| Compound | Symmetry | Theory | Volume [Å³ per atom] |
|---|---|---|---|
| NaLiAg2Se2 | P4mm | LDA | 19 |